formula	space group	case	method	remark	result
adsorbed W monomer on graphene	-	-	rev-vdW-DF2	the same calculation in r2SCAN+rVV10 missed its lab check on metal adatoms; functionals disagree on its spin	adatom binding energy relative to the free atom (negative = bound) -0.702 eV
amorphous Al2O3 with 7.2×10¹⁴ OH/cm²	-	inhibitor layer of trimethoxy(phenyl)silane (bound by SiPh(OMe)3 + H* → SiC8H11O2* + CH4O), supercell area of 1.11 nm²	r2SCAN+rVV10	this method missed its lab check on layers' densities and losses; one patch of a glass that a learned potential made; sensitive to the site; the slab has a lower form	reaction energy per additional molecule on increasing the coverage from 0 to 0.9 nm⁻² -1.20 eV; reaction energy per additional molecule on increasing the coverage from 0.9 to 1.8 nm⁻² -0.98 eV
MgO	Fm-3m	Sr_Mg, neutral, defect concentration 1 × 10²⁰ cm⁻³	r2SCAN + T-matrix and Boltzmann transport	this method missed its lab check	mean defect-induced phonon scattering rate at 2 THz 0.90 ns⁻¹; mean defect-induced phonon scattering rate at 3 THz 5.7 ns⁻¹; mean defect-induced phonon scattering rate at 4 THz 42 ns⁻¹; mean defect-induced phonon scattering rate at 6 THz 150 ns⁻¹; mean defect-induced phonon scattering rate at 8 THz 91 ns⁻¹; mean defect-induced phonon scattering rate at 12 THz 180 ns⁻¹
perovskite CaTiO3 with 2 Ti replaced by Zr in a supercell of 8 formula units	-	1 SQS cell, unstressed, sp. gr. P1, apc ≤ bpc ≤ cpc, monodomain, 0 K, const. strain	GGA-PBEsol	the same calculation in r2SCAN+rVV10 missed its lab check; functionals give different space groups; seems to include a switch that may be irreversible; the cell is polar, so this may be a frozen ferroelectric's response; r2SCAN+rVV10 overestimates undoped CaTiO3's permittivity	secant permittivity along a between ±1 MV/cm 134; field-induced polarization along a at 1 MV/cm (stiffer sense) 8.88 μC cm⁻²; energy storage density at 1 MV/cm along the a axis, in the stiffer sense 3.28 J/cm³; induced polarization along the a axis at 1 MV/cm for the softer field polarity 14.66 μC cm⁻²; Wst (1 MV/cm, E ∥ a, softer sense) 3.25 J/cm³
WC	P-6m2	vacancy-mediated Cu diffusion, replacing carbon, paired with a vacancy on the C sublattice, rich limits from elemental solids or vacancy formation energy falling to zero, secondary compounds ignored	PBEsol on r2SCAN geometries	the same calculation in r2SCAN missed its lab check; diffusion in real samples may be far faster	activation energy of diffusion with equilibrium vacancies, W-rich 4.34 eV; activation energy of diffusion with equilibrium vacancies, C-rich 4.83 eV
aqueous-phase silicon–nitrogen bond cleavage by HF with participation of H3O⁺ in hydrogen-rich nitride or polysilazane modeled as the SiH(NH2)2–NHSiH3 cluster	-	3 additional explicit water molecules, 1 M preassociated etchant, associative pathway	r2SCAN-D4/SMD//B3LYP-D4	this method missed its lab check	relative Gibbs energy of intermediate 3 (adduct, 25 °C, separated reactants = 0) -136.0 kJ/mol; free energy of the Si–N bond-breaking transition state TS4 relative to the isolated reactants at 25 °C -116.7 kJ/mol; Gibbs free energy of the product complex relative to the separated reactants at 25 °C -144.3 kJ/mol
bare Mo(110) surface	-	reaction SiPh(OMe)3 → SiPh(OMe)2* + OMe* (SiPh(OMe)3 = trimethoxy(phenyl)silane), supercell area of 1.12 nm²	RPBE//r2SCAN+rVV10	not checked against measurements	E(adsorbed products) − E(separated reactants), with the surface annealed -1.62 eV
Si dangling bond (backed by two Si and one O) with added OH near the interface of HfO2 on Si(001)	-	depth 0.5 Å in the Si, upper (001) face against HfO2, interface 1	HSE06 hybrid DFT	one site in one model; the site was built around H, so may be tight; a lower structure may be missing; not checked against measurements	EB vs. free OH radical, positive if bound, constant charge 0 5.17 eV; binding energy (positive if bound) relative to a free OH radical (Fermi level at the VBM of Si) 4.88 eV; binding energy (positive if bound) relative to a free OH radical (Fermi level at mid-gap of Si) 5.17 eV; binding energy (positive if bound) relative to a free OH radical (Fermi level at the CBM of Si) 5.07 eV
low-density amorphous InGaZnO4 (5.53 g/cm³)	-	Zn atom (bonded to 4 O; 3.46 Å from the defect) at interstitial H (charge -1; as a hydroxyl; nearest metals Zn at 2.4 Å, Zn at 2.4 Å, Ga at 2.5 Å, In at 2.9 Å and Ga at 2.9 Å)	HSE06 on r2SCAN geometries	such values missed their lab check; a learned potential made the glass; metals trap two of the electrons, and in HSE06 such forms are almost never as stable as charge +1; includes a lasting rearrangement of the glass	⁶⁷Zn quadrupolar coupling constant C_Q 17.4 MHz
the gas-phase reaction AlMe2Cl(NHMe2) → AlMe2Cl + HNMe2	-	-	a collision-limit estimate on r2SCAN-D4//PBE0-D3(BJ)	not checked against measurements	upper bound on log10(k∞/s⁻¹) at 200 °C 4.0; upper bound on log10(k∞/s⁻¹) at 300 °C 6.5; upper bound on log10(k∞/s⁻¹) at 400 °C 8.3
neutral loss of H2O on electron ionization of gaseous BF3(OH2) (products: BF3⁺ + H2O + 2 e⁻)	-	-	B2GP-PLYP-D3(BJ)//ωB97X-D3(BJ)	not checked against measurements	0 K thermochemical threshold energy 15.73 eV
wurtzite AlN	P63mc	Au on Al's site, charge -2, no free-carrier scattering, 1e20 defects/cm³, averaged over directions	r2SCAN + T-matrix and Boltzmann transport	this method missed its lab check on dopants that give free carriers; the defect's scattering is probably a little low; may not be converged in the phonon mesh; rough, as an atom is too loosely held to be harmonic	κL (300 K, defect IFC perturbation only) 145 W/(m K)
the reaction ScCp2* + AlH(CH3)2Cl* → Sc(CH3)Cp2* + AlH(CH3)Cl* on Al/Sc-terminated Al3Sc(111)	-	-	RPBE//rev-vdW-DF2	this method puts whole depositions too far uphill	reaction energy at infinite separation of the adsorbed species 0.46 eV
a free-standing (011) film of 8 cation layers cut from polar orthorhombic (Pca21) HfO2	-	polar axis c, with 1 × (O replaced by 2 F) on each face per 37 Å² cell	PBEsol on r2SCAN+rVV10 geometries	not checked against measurements	bulk energy of the parent phase with respect to monoclinic P21/c bulk 60.0 meV per cation
aqueous conversion of [Ni(C2H6NO)(H2O)4]⁺ (octahedral, triplet, ligand bound by 1 alcohol O and 1 amine N) to [Ni(C2H7NO)(OH)(H2O)4]⁺ (octahedral, triplet, ligand bound by 1 amine N, protonated at alcohol O)	-	balanced by liquid water; ligand, in any protonation state: ethanolamine	LC-ωPBE-D3(BJ)/SMD//B3LYP-D4 with no outer waters	not checked against measurements	ΔG°(25 °C) 6.9 kJ/mol
RhCl(PF3)2 on the (111) surface of rhodium	-	-	optB88-vdW//rev-vdW-DF2	the same calculation in rev-vdW-DF2 missed its lab check on binding energies	harmonic Gibbs free energy of adsorption at 10 Pa and 200 °C -1.95 eV; harmonic Gibbs free energy of adsorption at 10 Pa and 300 °C -1.66 eV; harmonic Gibbs free energy of adsorption at 10 Pa and 400 °C -1.38 eV
N interstitial in a stack of amorphous SiO2 between two TaN(001) electrodes with 4.0 more O per nm²	-	2.0 Å from the outermost electrode layer at interface 1, areal density 8.0×10¹³ cm⁻²	HSE06 hybrid DFT	one site in one model; includes a wider rearrangement of the stack; not checked against measurements	ΔEf at the gate-electrode Fermi level, N2 molecules as reference -0.03 eV
amorphous SiO2 with 4.1×10¹⁴ OH/cm²	-	tetrakis(dimethylamido)hafnium adsorbed on a full inhibitor layer of trimethoxy(propyl)silane (bound by Si(nPr)(OMe)3 + H* → SiC5H13O2* + CH4O; 2.8 per nm²), less one molecule per cell,, 1.45 nm² supercell, gas pressure 10 Pa	transition-state theory on ωB97M-V//r2SCAN+rVV10	not checked against measurements; one patch of a glass that a learned potential made; the slab has a lower form; with estimated vibrations	log10 of the equilibrium site occupancy (fraction of sites) by the intact molecule at 250 °C, neglecting reactions -6.7
4H-SiC	P6_3mc	(C_Si–V_Si) defect complex, 4H polytype, charge -2, spin 1, on the hexagonal site of Si and the quasi-cubic site of Si, about C1 symmetry, nucleus: C with 4 C at 1.57 to 1.69 Å, part of the defect, 1.57 Å from the atom with the most spin	r2SCAN on HSE06 geometries	in a test radical the isotropic part was over 25% off the all-electron value	isotropic HFCC for ¹³C -14.4 MHz; ¹³C anisotropic hyperfine parameter b (A∥ = a + 2b) 0.42 MHz
bare Ru(0001) surface	-	tricarbonyl(2,3-dimethylbutadiene)ruthenium adsorbed on a full inhibitor layer of butylphosphonic acid (bound by BuPO3H2 → PC4H10O3* + ½ H2; 5.7 per nm²), less one molecule per cell,, 1.57 nm² supercell, gas pressure 10 Pa	transition-state theory on optB88-vdW//r2SCAN+rVV10	not checked against measurements; the reference layer relaxed to a lower form; with estimated vibrations	log10 of the equilibrium site occupancy (fraction of sites) by the intact molecule at 250 °C, neglecting reactions -9.4
amorphous InGaZnO_x (In/Ga/Zn molar ratio 4/1/1)	-	O atom (bonded to 3 In; to 4 In without the defect; 3.33 Å from the defect) at an O vacancy holding one H (charge +1; as H on metal; the missing O was bonded to 4 In; nearest metals In at 2.0 Å, In at 2.3 Å, In at 2.6 Å, In at 2.6 Å and In at 3.5 Å)	HSE06 on r2SCAN geometries	such values missed their lab check; a learned potential made the glass	¹⁷O C_Q -1.79 MHz
monoclinic (P21/c) ZrO2 with Y on 12.5% of the cation sites and W on 6.25% of the cation sites	-	stress-free, one quasi-random Zr26Y4W2O64 cell	DFT-LDA	not checked against measurements	smallest of the three pseudocubic lattice parameters 5.106 Å; bpc (apc ≤ bpc ≤ cpc) 5.200 Å; long-axis lattice parameter of the pseudocubic cell 5.239 Å
TiB2	P6/mmm	neutral V_B, B chemical potential set to that of the pure element	r2SCAN+rVV10 on rescaled r2SCAN geometries	not checked against measurements	energy of formation 3.3 eV
wurtzite CoO(0001) with 5.7 bridging OH per nm² (a model of cobalt's native oxide) versus methylated amorphous SiO2 (a model of SiOCH), with 2.8 Si-CH3 and 1.4 OH per nm²	-	initial uptake of bis(ethylcyclopentadienyl)ruthenium after the inhibitor acetylacetone (enol) (100 Pa; a full layer wherever it stays), precursor at 10 Pa	transition-state theory on rev-vdW-DF2//r2SCAN+rVV10 (no better than guessing on published processes)	this method missed its lab check on sticking probabilities; first steps on ideal surfaces, not a film's selectivity; one patch of a glass that a learned potential made; the slab may have a lower form; this approach missed its lab check on selectivity; this method nearly closes the oxide's gap; uptake on SiOCH may be too high; uptake on oxidised Co is rough	log10(rate on oxidised Co / rate on SiOCH) at 250 °C -9.8